Computed values

- La₃Sn₄Ge₂ (space group C2/m): DFT (r2SCAN) electronic density of states near the Fermi level (within about 0.2 eV) 0.498 states/eV per atom, G_H 26.99 GPa, E_Hill 70.24 GPa, VRH Poisson's ratio 0.301, polycrystalline longitudinal sound velocity 3.725 km/s, S-wave velocity of the polycrystalline material 1.987 km/s
- Ni₉AuSn₂ (space group P4/mmm): DFT (PBEsol) net magnetic moment μ 0.1 μB/atom
- MoC (space group P6₃/mmc): hybrid DFT (HSE06) atomic volume 10 Å³ per atom
- NbMoRuIr₅ (space group Pmm2): PET-OMAD-S (machine-learned potential) atomic volume 14 Å³ per atom
- UMn2Ge2 (space group I4/mmm), +3.6% biaxial strain in the (001) plane: HISS calculated band-gap energy 0.0 eV [expt.: unstrained UMn2Ge2 (ThCr2Si2 type, I4/mmm): band gap 0 eV (a metal, no gap)]
- MgZn₆S₆Se (space group R3m), +1% isotropic strain within the (0001) plane: DFT (PBEsol) orientationally averaged effective hole mass (harmonic average) 0.422 m_e, energy relative to the unstrained structure 1.592 meV/atom, average of the two in-plane principal stresses (tension taken as positive) 1.404 GPa
- Co₂O₃ (space group Ia3̄): DFT (PBEsol) calculated min. direct gap 0.275 eV
- AuNCO (space group Cmcm), 8 GPa: HSE06+D3 calculated band-gap energy 1.5 eV
- Hg3Cd3SSe5 (space group P3m1): PET-OMat-S (machine-learned potential) lowest q = 0 optical phonon frequency ν_opt (minus sign if imaginary) 19.02 cm⁻¹
- Mg7MnO8 (space group P4/mmm): hybrid DFT (HSE06) (remark: doubtful: it includes the strain energy of another functional's geometry) formation energy from the elements -2.7 eV atom⁻¹
- NbCo₄Ti₅ (space group P4/mmm): DFT (PBEsol) electronic density of states near the Fermi level (within about 0.2 eV) 1.042 states/eV per atom, spin polarisation of the electronic states near the Fermi level 4.85 %, maximum spin magnetic moment on a single atom 0.754 Bohr magnetons
- Mg4NiRhFe2Sb4 (space group I222): PBEsol+DMFT largest local d moment surviving at long times in the paramagnet 1.476 Bohr magnetons, maximum short-time (τ = 0) d-shell moment 2.112 Bohr magnetons, quasiparticle mass enhancement factor m*/m_b 2.401
- K2NiF4-type Ca₂GeO₄, +1.5% [110] uniaxial strain, lateral dimensions fixed: DFT (r2SCAN) energy relative to the unstrained structure 1.849 meV/atom, uniaxial stress (+ tensile, − compressive) 3.843 GPa
- ZnNi₂Br₆ (space group P3̄1m): evGW@r2SCAN calculated band-gap energy 5.4 eV
- Ru₃GaGe₂ (space group P6/mmm): MACE-MPA-0 (machine-learned potential) (remark: without LO-TO splitting) ω_max(Γ) 258 cm⁻¹
- K₂TeI₆ (space group R3̄): optB88-vdW bulk elastic modulus 14 GPa
- SbSc₃S₄Te₂ (space group Cm): DFT (PBEsol) formation energy from the elements -1.1 eV atom⁻¹
- Mg₂MnCl₆ (space group C2/m), spin-paired calculation: r2SCAN+rVV10 a 13.04 Å, unit-cell parameter b 3.519 Å, length of lattice vector c 8.418 Å, ρ_calc 2.821 g cm⁻³, average nearest-neighbour interatomic distance 2.413 Å
- Co4Pd3 (space group R-3m): DFT (PBEsol) ρ_calc 10.60 g cm⁻³, average nearest-neighbour interatomic distance 2.490 Å, a 2.618 Å, length of lattice vector c 43.95 Å, mean Pd-site bond distance (CN = 12) 2.650 Å
- Pd2InTe (space group P-6m2): MACE-MPA-0 (machine-learned potential) (remark: without LO-TO splitting) ω_max(Γ) 161 cm⁻¹
- Rb₂NbCl₆ (space group Fm3̄m): rSCAN atomic volume 28 Å³ per atom
- Sc₃Y₂Ga₂N₇ (space group R3m), -1.2% isotropic strain within the (0001) plane: EV93 orientationally averaged effective hole mass (harmonic average) 0.633 m_e
- PdCoNi₄ (space group Pmmm): DFT (PBEsol) formation energy from the elements 0.0 eV atom⁻¹
- C₁₄H₁₆N₂O₆ (space group P1̄), 4 GPa: DD-r2SCANH calculated min. direct gap 3.182 eV